Calculated properties

DFT-r2SCAN gives the (100) surface of PtZn$_3$ (I4/mmm) (9.3 Å thick film) a density of states within about 0.2 eV of the Fermi level of 0.261 states/eV per atom.
r²SCAN+SOC gives the (11$\bar{2}$0) surface of ScCuIn (P6$_3$/mmc) (9.0 Å thick film) (remark: doubtful: it includes the strain energy of another functional's geometry) a surface energy of 1.44 J/m².
r²SCAN+D3(BJ) gives Sb incorporated on the Ti sublattice in TiSnSe$_4$ (P$\bar{3}$m1) (1 out of 6) a substitution energy of 3.18 eV.
DFT-PBEsol gives the (110) surface of Y$_4$Sc$_3$ (I4/mmm) (12.1 Å thick film) a work function of 2.87 eV.
DFT-r2SCAN predicts that SrYGa$_4$ (I$\bar{4}$m2) has a lattice constant a of 4.268 Å, a lattice constant c of 15.00 Å, a density of 5.536 g/cm³, a mean distance to the nearest neighbour of 2.719 Å and a shortest distance between two atoms of 2.418 Å.
HSE06+D3 gives Sb$_6$Se$_6$TeS$_2$ (Cm) a mean distance from Te to its 3 nearest neighbours of 2.967 Å and a mean distance from S to its 3 nearest neighbours of 2.664 Å.
HSE12s predicts that the (100) surface of Na$_2$CrO$_4$ (sodium chromate(VI)) (I$\bar{4}$2m) (8.3 Å thick film) has an electron affinity of 3.73 eV.
SevenNet-l3i5 (machine-learned potential) predicts that Al$_4$N$_3$P (Pm) has an elastic Debye temperature of 682.6 K.
BEEF-vdW predicts that the (110) surface of Sc$_5$CoAg$_4$ (P4/mmm) (9.2 Å thick film) has a net magnetic moment of 0.01 μB per atom.
DFT-r2SCAN predicts that Al incorporated on the Zn sublattice in MgCdZn$_2$Te$_4$ (Amm2) (1 out of 8) (remark: doubtful) has a substitution energy of 1.29 eV.
DFT-HSE06 predicts that the (001) surface of Ti$_4$Nb$_2$Mo (P$\bar{1}$) (12.1 Å thick film) has a density of states within about 0.2 eV of the Fermi level of 0.956 states/eV per atom.
DFT-r2SCAN gives S substituting for Te (site 1 of 2) in Sc5BiTe4 (C2/m) (1 in 12) a lattice constant a of 7.204 Å, a lattice constant b of 20.79 Å, a lattice constant c of 4.152 Å, a mean distance from the doped site to its 6 nearest neighbours of 2.492 Å and a change in volume per atom of -1.730 %.
DFT-PBEsol predicts that the (010) surface of Cd$_2$HgTe$_3$ (Imm2) (20.7 Å thick film) has a theoretical smallest direct gap of 0.607 eV.
WC gives MnCrGa (Fmm2) a density of states within about 0.4 eV of the Fermi level of 0.714 states/eV per atom.
DFT-HSE06 gives the (010) surface of Al$_2$AsSb (R$\bar{3}$m) (5.7 Å thick film) a density of states within about 0.2 eV of the Fermi level of 0.576 states/eV per atom.
r²SCAN+rVV10 predicts that the (10$\bar{1}$0) surface of MnCuGa (P$\bar{6}$2m) (8.1 Å thick film) has a net magnetic moment of 1.35 μB per atom.
MACE-MPA-0 (machine-learned potential) gives Mo$_3$RuCo$_2$Si$_3$ (P3m1) a volume of 15.1 Å³ per atom.
DFT-HSE06 predicts that GdPdSb$_2$ (P4/nmm) has a theoretical band gap of 0.00 eV.
DFT-PBEsol predicts that Si2Ge (P43212) has a volume of 18.7 Å³ per atom.
PBEsol+SOC gives Rh incorporated on the Mo sublattice (site 2 of 2) in beta′-molybdic anhydride (P2$_1$/c) (1 out of 8) a net spin moment of the cell of 2.981 μB, a largest spin moment on one atom of 1.073 μB and a largest orbital moment on one atom, in size of 0.019 μB.
rVV10 gives NbMoSn$_2$S$_8$ (Pmm2) a density of states within about 0.4 eV of the Fermi level of 0.510 states/eV per atom.
HISS predicts that the (010) surface of ScPtGaAl (Cmc2$_1$) (9.7 Å thick film) has a theoretical band gap of 0.00 eV.
DFT-PBEsol gives the (110) surface of MnAuAg (I4mm) (9.4 Å thick film) a work function of 4.71 eV.
r²SCAN+SOC gives Hf3WC4 (C2/m) (remark: doubtful: it includes the strain energy of another functional's geometry) a formation energy of -0.85 eV per atom.